| Formula | Space group | System | lab value | Theory | Remark | Result |
|---|---|---|---|---|---|---|
| amorphous In-Ga-Zn-O (In:Ga:Zn = 1:2:1) | - | O atom (bonded to 1 In, 2 Ga and 1 Zn; 3.17 Å from the defect) at an O vacancy (charge 0; the missing O was bonded to 1 Ga and 3 Zn; nearest metals Zn at 1.5 Å, Zn at 1.6 Å, Zn at 1.6 Å, Ga at 2.7 Å and In at 3.5 Å) | - | HSE06 on r2SCAN geometries | such values missed their lab check; a learned potential made the glass | quadrupole coupling C_Q of ¹⁷O -1.57 MHz |
| reaction C2H2* → 2 CH* on Si-terminated C54-TiSi2(111) | - | - | - | rev-vdW-DF2 | - | C-C distance in the transition state (breaking bond) 2.08 Å; magnitude of the transition state's imaginary frequency (rigid slab) 325 cm-1; net Bader charge on the adsorbate in the transition state -2.72 e; zero-point correction to the forward barrier -0.10 eV |
| ZrO$_{2}$:Ge (Pca2₁, Ge on 6.25% of cation sites) | - | (111) film, -2% biaxial strain, Zr$_{30}$Ge$_{2}$O$_{64}$ SQS cell, single domain, axis 1 = long axis, axis 3 ∥ P (fluorite reference) | - | DFT (PBEsol) | not checked against measurements | piezoelectric constant d33,f of a clamped film (along its normal) -13.67 pm/V |
| PtSi(011) surface | Pnma, orthorhombic | outer planes as cut: Pt2/Pt2/Si2/Si2 at depths of 0.0/0.4/1.2/2.2 Å, axes: 5.7 × 3.6 × 6.0 Å | PtSi (Pnma): work function 4.97 eV | rev-vdW-DF2 | not checked against measurements | work function 5.21 eV |
| clean Ru(0001) | - | Si atom (in H3NSi3; bonded to H and N, and to 2 Ru of the surface; one of 2 alike) of reacted trisilylamine (split into H6NSi3 (on Ru) and 3 × H (on Ru)), surface coverage 0.99 nm⁻² | - | r2SCAN on r2SCAN+rVV10 geometries | other products may be lower | Bader charge of Si (ground state) 2.02 e; Bader charge of Si (with the core hole, counting its charge) 1.09 e; adsorbate's gain of Bader electrons with the core hole (which overstates the charge transfer) 1.58 |
| c-BAs | - | selenium atom occupying an arsenic lattice site, charge +1, defect conc. 1E20 cm-3, w/o free-carrier scattering | - | PBEsol (partly with r2SCAN force constants) + T-matrix and Boltzmann transport | the same calculation in r2SCAN missed its lab check on dopants that give free carriers | lattice thermal conductivity at 300 K (free paths limited by boundaries to 20 nm) 23.6 W/(m K); lattice thermal conductivity at 300 K (free paths limited by boundaries to 100 nm) 98.5 W/(m K); lattice thermal conductivity at 300 K (free paths limited by boundaries to 1000 nm) 417 W/(m K) |
| reaction of Si(CH3)3(NHSi(OH)3) with H2O in water to form Si(CH3)3(NH2) and Si(OH)4 | - | undissociated species, c = 1 mol/L, pure H2O as implicit solvent only | - | ωB97M-V/SMD//B3LYP-D4 | checked against only a few measurements | Gibbs energy of reaction at 25 °C -35.2 kJ/mol; electronic energy of reaction -17.3 kJ/mol |
| H abstraction from SiHN(C(CH$_{3}$)(NCH$_{3}$))(CH$_{3}$)* by the Si-terminated CoSi$_{2}$(111) surface to give SiN(C(CH$_{3}$)(NCH$_{3}$))(CH$_{3}$)* and H* | - | - | - | harmonic transition-state theory on RPBE//rev-vdW-DF2 | - | log10 of the forward rate constant in s⁻¹ (200 °C) 3.1; log10 of the forward rate constant in s⁻¹ (300 °C) 4.9; log10 of the forward rate constant in s⁻¹ (400 °C) 6.2; log10 of the backward rate constant in s⁻¹ (300 °C, per site at unit coverages) -2.1 |
| reactant complex of the gas-phase reaction Al(CH3CH(CH3)O)(CH3)2 + cyclo[OSiH2OSiH2] → Al(OSiH2OSiH2CH3)(CH3CH(CH3)O)(CH3) | - | singlet; second reactant: a molecular model of a siloxane ring of two Si; surface modeled: silica | - | ωB97M-V//ωB97X-D3(BJ) | not checked against measurements | enthalpy at 298 K relative to the separated reactants -79.8 kJ/mol |
| one added water molecule (whole or as two hydroxyls) in amorphous Ga-Zn oxide (Ga:Zn = 1:1) | - | at a site beside a void where it rests at charge 0 as two hydroxyls, with O bonded to Zn at 1.96 Å, Zn at 2.02 Å, Zn at 2.14 Å, and O bonded to Zn at 1.95 Å, Zn at 1.99 Å, Zn at 2.35 Å, Fermi level at the conduction band minimum, against water vapour | - | DD-PBE0 | a learned potential made the glass; not checked against measurements, and a related check on crystals missed; without dispersion; one site in one model | formation energy (charge 0) -0.36 eV |
| cubic SiC (3C, F-43m) with 3.12% of the silicon atoms replaced by germanium (1.5×10²¹ cm⁻³) | - | regularly spaced neutral dopants, constrained to the pristine r2SCAN cell, no SO coupling | - | r2SCAN meta-GGA | not checked against measurements | band velocity relative to the undoped band's (corrected for the array's band folding, conduction band, at the level that one electron per dopant would reach) 1; spectral weight kept by the unfolded band (conduction band, at the level that one electron per dopant would reach) 99 %; share of the band on Ge (conduction band, at the level that one electron per dopant would reach) 2.3 %; share of the band on the replaced atom before doping (conduction band, at the level that one electron per dopant would reach) 2.3 % |
| gas-phase reaction SiBrI3 → SiI3 + Br | - | - | - | a collision-limit estimate on ωB97M(2)//PBE0-D3(BJ) with Lindemann falloff | not checked against measurements | log10 of an upper bound on the rate constant in s⁻¹ (300 °C, in 100 Pa of N2) -15.6 |
| gaseous Au(PMe3)⁺ | - | singlet, cation of: (trimethylphosphine)gold | - | ωB97X-D3(BJ) | - | Au-P distance 2.242 Å |
| TiAl3 | I4/mmm | Ge on Ti's site, rich limits set by the pure elements or spontaneous vacancies, ignoring other compounds | - | r2SCAN meta-GGA | not checked against measurements | solution energy (Ti-rich, Ge from bulk Ge) 3.11 eV; solution energy (Al-rich, Ge from bulk Ge) 1.37 eV |
| gas-phase reaction WCl5 + Si(OCH3)(OSiH3)3 → W(OSi(OSiH3)3)Cl4 + CH3Cl | - | second reactant: a molecular model of a methoxy group; surface modeled: silica | - | transition-state theory with Eckart tunneling on PW6B95-D3(BJ)//ωB97X-D3(BJ) | not checked against measurements; strong spin-orbit coupling is left out | log10 of the rate constant in cm³ molecule⁻¹ s⁻¹ (100 °C, high-pressure limit) -25.9; log10 of the rate constant in cm³ molecule⁻¹ s⁻¹ (200 °C, high-pressure limit) -23.8; log10 of the rate constant in cm³ molecule⁻¹ s⁻¹ (300 °C, high-pressure limit) -22.4; log10 of the rate constant in cm³ molecule⁻¹ s⁻¹ (400 °C, high-pressure limit) -21.3 |
| clean W(110) | - | MoCl5 adsorbed on a full inhibitor layer of pyridine (bound by pyridine → C5H4N* + ½ H2; 4.7 per nm²), at a gas pressure of 10 Pa, in a 1.48 nm² simulation cell | - | transition-state theory on r2SCAN+rVV10 | not checked against measurements; each molecule is taken to wait as the bound ion; the adsorbed precursor is ionized, so this holds only at about one per cell; with estimated vibrations | log10 of the equilibrium fractional coverage by the intact molecule, ignoring reactions (400 °C) 0.0 |
| gas-phase dissociative ionization e⁻ + MgCp(NHMe) → MgCp + NHMe⁺ (rearranged) + 2 e⁻ | - | - | - | PBE0-D3(BJ)//ωB97X-D3(BJ) | not checked against measurements | thermochemical threshold energy at 0 K 9.03 eV |
| bare Ge(100), with buckled dimers (p(2×2)) | - | Zn atom (in C2H5Zn; bonded to C, and to Ge of the surface) of reacted ZnEt2 (split into C2H5Zn (on Ge) and C2H5 (on Ge)), coverage 0.78 per nm² | - | r2SCAN+rVV10 | other products may be lower | bond length Zn-C 1.94 Å; bond length Zn-Ge (to the surface) 2.36 Å; height above the adsorbate-free surface's top heavy atom 1.5 Å |
| aqueous cleavage of the Si-O bond of Si(OCH3)2(CH2OC(O)(C(CH3)(=CH2)))-OCH3 by acid hydrolysis with H3O⁺ | - | 3 additional explicit water molecules, 1 M etchant, associative mechanism | - | ωB97M-V/SMD//B3LYP-D4 | this method missed its lab check; probably too high, as the hydronium must stay beside the bond | electronic energy of the reactant complex relative to the separated reactants -58.4 kJ/mol; electronic energy of the first transition state relative to the separated reactants (Si-O forms and H transfer) -2.5 kJ/mol; electronic energy of the first intermediate relative to the separated reactants (adduct) -26.6 kJ/mol; electronic energy of the second intermediate relative to the separated reactants (adduct) -28.0 kJ/mol; electronic energy of the second transition state relative to the separated reactants (Si-O breaks and H transfer) -13.7 kJ/mol; electronic energy of the product complex relative to the separated reactants -58.7 kJ/mol |
| C diffusion along the Σ5 (310)[001] symmetric tilt grain boundary in fcc Rh | - | - | - | r2SCAN meta-GGA | this method missed its lab check | migration barrier of the interstitial C (along [001]) 0.76 eV; migration barrier of the interstitial C (along [1-30]) 0.94 eV |
| AlCl3 adsorbed on the clean IrO2(110) surface | - | intact molecule, surface coverage 0.83 nm^-2 | - | rev-vdW-DF2 | partly dissociated, with a bond stretched by over 18%; the thin slab distorts | shortest bond from adsorbate Cl to surface Ir 2.32 Å |
| clean Ti(0001) | - | etch step CH3F(g) → CH3 (on 3 Ti) + F (on 3 Ti) (CH3F breaking its C-F bond), periodic surface cell, 1.19 nm² in area | - | r2SCAN+rVV10 | not checked against measurements; r2SCAN+rVV10's magnetism here may be an artefact | activation barrier (from the adsorbed state) 0.35 eV; transition-state energy (relative to the separated reactants) -0.06 eV; reverse barrier 4.40 eV |
| non-crystalline Si$_{3}$N$_{4}$ with 4.3 surface NH$_{2}$ and 4.3 surface NH per square nanometer | - | reaction N-H* + Ru(EtCp)2 → N-Ru(EtCp)* + EtCpH (Ru(EtCp)2 = bis(ethylcyclopentadienyl)ruthenium) at a full inhibitor layer of butanoic acid (bound by nPrCOOH + NH2* → C4H7O2* + NH3; 4.3 per nm²), less one molecule per cell,, at a gas pressure of 10 Pa, in a 1.16 nm² simulation cell | - | transition-state theory on optB88-vdW//r2SCAN+rVV10 | not checked against measurements; an unconfirmed saddle; its edge-sharing tetrahedra may be unusually reactive; one patch of a glass that a learned potential made; the separated products may be too high; the slab has a lower form; with estimated vibrations | log10 of the net rate per site in s⁻¹, ignoring competing reactions (150 °C) -35.3; log10 of the net rate per site in s⁻¹, ignoring competing reactions (250 °C) -28.8; log10 of the net rate per site in s⁻¹, ignoring competing reactions (350 °C) -24.4 |
| polar orthorhombic (Pca21) HfO2 with Ce on 12.5% of the cation sites, with the dopants filling adjacent cation planes in turn, normal to the polar phase's c axis | - | stress-free, Hf28Ce4O64 cell, single domain, axis 1 the long one and 3 along the polarization as counted from fluorite | - | r2SCAN meta-GGA | not checked against measurements | piezoelectric constant d33 -1.8 pm/V; piezoelectric constant d31 -3.7 pm/V; piezoelectric constant d32 -2.0 pm/V; piezoelectric constant d15 -2.7 pm/V; piezoelectric constant d24 6.5 pm/V; piezoelectric constant d33,f of a clamped film (along c) -3.51 pm/V |
| fcc Cu Σ9 (114)[1$\bar{1}$0] symmetrical tilt grain boundary containing Mn | - | solute concentration per unit boundary area: 0.92 nm⁻² | - | r2SCAN meta-GGA | this method missed its lab check; a lower structure may exist | segregation energy from its most stable site in bulk Cu (negative if bound) (most stable site) -0.29 eV |
| the aqueous cleavage of the Si-O bond of Si(OH)F2-OSiH3 (a cluster model of SiO2) by OH⁻ | - | 3 further explicit waters, etchant at 1 mol/L, associative path | - | LC-ωPBE-D3(BJ)/SMD//B3LYP-D4 | this method missed its lab check; the change with temperature is unreliable | log10 of the Eyring rate per bond in s⁻¹ (80 °C, 1 mol/L of etchant) 3.4 |
| the gas-phase dissociative electron attachment e⁻ + Al(acac) → Al⁻ + acac | - | acac: acetylacetonato | - | B2GP-PLYP-D3(BJ)//ωB97X-D3(BJ) | not checked against measurements | thermochemical threshold energy at 0 K 4.94 eV |
| gas-phase dissociative electron attachment e⁻ + Nb(NMe2)5 → Nb(NMe2)4⁻ + NMe2 | - | - | - | r2SCAN-D4//ωB97X-D3(BJ) | not checked against measurements; a ground state's spin is unsure | thermochemical threshold energy at 0 K 2.35 eV |
| electron-attachment-induced cleavage of vapor-phase NHF into neutral NF and the atomic hydrogen anion | - | - | - | ωB97M-V//ωB97X-D3(BJ) | not checked against measurements | thermochemical threshold energy at 0 K 2.42 eV |
| O vacancy with 2 added H atoms near the amorphous Al$_{2}$O$_{3}$/bixbyite In$_{2}$O$_{3}$(001) interface | - | in the amorphous Al$_{2}$O$_{3}$, 1.2 Å away from interface 1 | - | HSE06 hybrid DFT | one site in one model; a lower structure may be missing; not checked against measurements | binding energy (positive if bound) relative to 2 free H atoms (charge +2 before and after) 4.47 eV |
| amorphous In-Ga-Zn-O (In:Ga:Zn = 1:3:6) | - | O atom (bonded to 2 Ga and 1 Zn; to 2 Ga and 2 Zn without the defect; 3.04 Å from the defect) at an O vacancy (charge +2; the missing O was bonded to 1 In, 2 Ga and 1 Zn; nearest metals Zn at 2.3 Å, In at 2.6 Å, Ga at 2.8 Å, Ga at 2.9 Å and Ga at 3.1 Å) | - | r2SCAN meta-GGA | not checked against measurements; a learned potential made the glass; without the cell's charged background, about 0.2 eV higher per unit of positive charge; with the core hole its sign may differ | initial-state O 1s binding-energy shift (relative to its element's mean in the defect-free film) -0.08 eV; initial-state O 1s binding-energy shift (relative to the same atom without the defect) -0.40 eV |
| Ni3Al | Pm-3m | Cl trapped at a vacancy of Ni, Cl next to 4 Ni and 4 Al | - | r2SCAN meta-GGA | run without spin, though r2SCAN would give the crystal moments | vibrational energy ħω of Cl in the fixed host (lowest of three modes) 27 meV; vibrational energy ħω of Cl in the fixed host (middle of three modes) 33 meV; vibrational energy ħω of Cl in the fixed host (highest of three modes) 33 meV |